DFT results

transition-state theory on r²SCAN+rVV10 run on clean tungsten (110) surface, reaction Hf(NMe2)4 → C8H23HfN4* + H* (by C-H scission; Hf(NMe2)4 = tetrakis(dimethylamido)hafnium) at a full inhibitor layer of 3-hexyne (bound by hexyne → C6H9* + ½ H2; 3.4 per nm²), less one molecule per cell,, 1.48 nm² supercell, gas pressure 10 Pa (remark: not checked against measurements; assumes that the H is carried off; with estimated vibrations) finished: log10 of the net rate per site in s⁻¹ at 150 °C, ignoring competing reactions = -3.3, log10 of the net rate per site in s⁻¹ at 250 °C, ignoring competing reactions = -4.0, log10 of the net rate per site in s⁻¹ at 350 °C, ignoring competing reactions = -4.4
transition-state theory on ωB97M-V//r²SCAN+rVV10 run on amorphous SiO₂ film surface with an areal OH density of 4.1/nm², reaction O-H* + HfCl4 → O-HfCl3* + HCl at a full inhibitor layer of butanoic acid (bound by nPrCOOH + OH* → C4H7O2* + H2O; 3.4 per nm²), 1.45 nm² supercell, gas pressure 10 Pa (remark: not checked against measurements; from a constrained structure, not a true saddle; one patch of a glass that a learned potential made; the slab has a lower form; with estimated vibrations) finished: log10 of the net rate per site in s⁻¹ at 150 °C, ignoring competing reactions = -11.1, log10 of the net rate per site in s⁻¹ at 250 °C, ignoring competing reactions = -6.4, log10 of the net rate per site in s⁻¹ at 350 °C, ignoring competing reactions = -3.4
transition-state theory on rev-vdW-DF2//r²SCAN+rVV10 run on amorphous Al₂O₃ film surface with an areal OH density of 7.2/nm², reaction CoCp(CO)2 → Co(C5H5)(CO)* + CO (CoCp(CO)2 = dicarbonyl(cyclopentadienyl)cobalt), 1.11 nm² supercell, gas pressure 10 Pa (remark: this method missed its lab check on sticking probabilities; includes a surface proton's move; one patch of a glass that a learned potential made; the slab has a lower form; with estimated vibrations) finished: log10 of the net rate per site in s⁻¹ at 150 °C, ignoring competing reactions = -11.3, log10 of the net rate per site in s⁻¹ at 250 °C, ignoring competing reactions = -9.2, log10 of the net rate per site in s⁻¹ at 350 °C, ignoring competing reactions = -7.7, log10 of the net rate per site in s⁻¹ at 450 °C, ignoring competing reactions = -6.7
transition-state theory on optB88-vdW//r²SCAN+rVV10 run on clean copper (111) surface, reaction Ru(tmm)(CO)3 → Ru(CO)3* + tmm* (Ru(tmm)(CO)3 = tricarbonyl(trimethylenemethane)ruthenium) at a full inhibitor layer of aniline (bound by aniline → C6H6N* + ½ H2; 5.4 per nm²), 1.48 nm² supercell, gas pressure 10 Pa (remark: not checked against measurements; a structure isn't fully relaxed; a surface atom is drawn up, over an unknown barrier; from a constrained structure, not a true saddle; its electronic state is in doubt; the final products' energy is unknown; with estimated vibrations) finished: log10 of the net rate per site in s⁻¹ at 150 °C, ignoring competing reactions = -34.4, log10 of the net rate per site in s⁻¹ at 250 °C, ignoring competing reactions = -27.9, log10 of the net rate per site in s⁻¹ at 350 °C, ignoring competing reactions = -23.5
transition-state theory on r²SCAN+rVV10 run on β-Si₃N₄(0001) with surface group densities of 6.0 nm⁻² (OH) and 6.0 nm⁻² (NH), reaction O-H* + HfCl4 → O-HfCl3* + HCl at a full inhibitor layer of (dimethylamino)trimethylsilane (bound by SiMe3(NMe2) + H* → SiC3H9* + C2H7N; 2.0 per nm²), 1.50 nm² supercell, gas pressure 10 Pa (remark: not checked against measurements; from a constrained structure, not a true saddle; the slab has a lower form; with estimated vibrations) finished: log10 of the net rate per site in s⁻¹ at 150 °C, ignoring competing reactions = -11.2, log10 of the net rate per site in s⁻¹ at 250 °C, ignoring competing reactions = -9.2, log10 of the net rate per site in s⁻¹ at 350 °C, ignoring competing reactions = -7.9
transition-state theory on optB88-vdW//r²SCAN+rVV10 run on bare Ru(0001), reaction Hf(NMe2)4 → Hf(NMe2)3* + NMe2* (Hf(NMe2)4 = tetrakis(dimethylamido)hafnium) at a full inhibitor layer of chlorotrimethylsilane (bound by SiMe3Cl → SiC3H8Cl* + ½ H2; 1.9 per nm²), 1.57 nm² cell, gas at 10 Pa (remark: not checked against measurements; an unconfirmed saddle; other bonds change too; the inhibitors move aside, over an unknown barrier; the product can fall back, so it assumes a further step that takes 1 s; with estimated vibrations) finished: log10 of the net rate per site in s⁻¹ at 150 °C, ignoring competing reactions = 1.5, log10 of the net rate per site in s⁻¹ at 250 °C, ignoring competing reactions = -2.6, log10 of the net rate per site in s⁻¹ at 350 °C, ignoring competing reactions = -5.4
transition-state theory on rev-vdW-DF2//r²SCAN+rVV10 run on amorphous HfO₂ film surface with an areal OH density of 6.7/nm², reaction GeH4 → GeH3* + H*, 1.19 nm² supercell, gas pressure 10 Pa (remark: this method missed its lab check on sticking probabilities; one patch of a glass that a learned potential made; the product can fall back, so it assumes a further step that takes 1 s; the product is barely a minimum; with estimated vibrations) finished: log10 of the net rate per site in s⁻¹ at 150 °C, ignoring competing reactions = -27.1, log10 of the net rate per site in s⁻¹ at 250 °C, ignoring competing reactions = -24.5, log10 of the net rate per site in s⁻¹ at 350 °C, ignoring competing reactions = -22.7, log10 of the net rate per site in s⁻¹ at 450 °C, ignoring competing reactions = -21.4
transition-state theory on rev-vdW-DF2//r²SCAN+rVV10 run on bare Mo(110), reaction MoCp2H2 → MoH(C5H5)2* + H* (MoCp2H2 = bis(cyclopentadienyl)dihydridomolybdenum) at a full inhibitor layer of (dimethylamino)trimethylsilane (bound by SiMe3(NMe2) → SiC5H14N* + ½ H2; 2.0 per nm²), 1.54 nm² cell, gas at 10 Pa (remark: not checked against measurements; from a constrained structure, not a true saddle; the inhibitors move aside, over an unknown barrier; the top may be a constrained point on the way into the layer; with estimated vibrations) finished: log10 of the net rate per site in s⁻¹ at 150 °C, ignoring competing reactions = -7.2, log10 of the net rate per site in s⁻¹ at 250 °C, ignoring competing reactions = -6.1, log10 of the net rate per site in s⁻¹ at 350 °C, ignoring competing reactions = -5.2
transition-state theory on r²SCAN+rVV10 run on amorphous WO₃, OH coverage 4.1 nm⁻² (native WOx model), reaction O-H* + MoO2Cl2 → O-MoO2Cl* + HCl at a full inhibitor layer of acetic acid (bound by AcOH + OH* → C2H3O2* + H2O; 3.4 per nm²), less one molecule per cell,, 1.46 nm² supercell, gas pressure 10 Pa (remark: not checked against measurements; a structure isn't fully relaxed; one patch of a glass that a learned potential made; with estimated vibrations) finished: log10 of the net rate per site in s⁻¹ at 250 °C, ignoring competing reactions = -0.5, log10 of the net rate per site in s⁻¹ at 400 °C, ignoring competing reactions = -0.5, log10 of the net rate per site in s⁻¹ at 550 °C, ignoring competing reactions = -0.4
transition-state theory on r²SCAN+rVV10 run on amorphous TiO₂ film surface with an areal OH density of 4.1/nm², reaction HfCl4 → HfCl4* (between the inhibitors) at a full inhibitor layer of 3-hexyne (bound by hexyne + H* → C6H11*; 2.7 per nm²), 1.46 nm² supercell, gas pressure 10 Pa (remark: not checked against measurements; a lower path may exist; from a constrained structure, not a true saddle; one patch of a glass that a learned potential made; the top may be a constrained point on the way into the layer; with estimated vibrations) finished: log10 of the net rate per site in s⁻¹ at 150 °C, ignoring competing reactions = -6.7, log10 of the net rate per site in s⁻¹ at 250 °C, ignoring competing reactions = -2.8, log10 of the net rate per site in s⁻¹ at 350 °C, ignoring competing reactions = -0.6
transition-state theory on r²SCAN+rVV10 run on clean (100)-oriented TiN surface, reaction [C4H12NSi]* + Zr(NMe2)4 → NMe2* + [C4H12NSi]Zr(NMe2)3* (Zr(NMe2)4 = tetrakis(dimethylamido)zirconium) at a full inhibitor layer of bis(dimethylamino)dimethylsilane (bound by SiMe2(NMe2)2 → SiC4H12N* + C2H6N*; 1.1 per nm²), 1.78 nm² supercell, gas pressure 10 Pa (remark: not checked against measurements; a higher saddle may lie on the way; from a constrained structure, not a true saddle; other bonds change too; the product can fall back, so it assumes a further step that takes 1 s; with estimated vibrations) finished: log10 of the net rate per site in s⁻¹ at 150 °C, ignoring competing reactions = -30.8, log10 of the net rate per site in s⁻¹ at 250 °C, ignoring competing reactions = -27.4, log10 of the net rate per site in s⁻¹ at 350 °C, ignoring competing reactions = -26.2
transition-state theory on HSE06-D3(BJ)//r²SCAN+rVV10 run on Si(100)-(2×1), with one H on each dimer atom, reaction Ru(C6H6)(chd) → RuC12H14(H)* (in which its Ru-C bond parts, with what it took from the surface in brackets; Ru(C6H6)(chd) = (benzene)(1,3-cyclohexadiene)ruthenium), 1.18 nm² cell, gas at 10 Pa (remark: r2SCAN+rVV10 missed its lab check on sticking probabilities; a lower path may exist; the product can fall back, so it assumes a further step that takes 1 s; with estimated vibrations) finished: log10 of the net rate per site in s⁻¹ at 150 °C, ignoring competing reactions = -10.3, log10 of the net rate per site in s⁻¹ at 250 °C, ignoring competing reactions = -10.5, log10 of the net rate per site in s⁻¹ at 350 °C, ignoring competing reactions = -11.2, log10 of the net rate per site in s⁻¹ at 450 °C, ignoring competing reactions = -11.7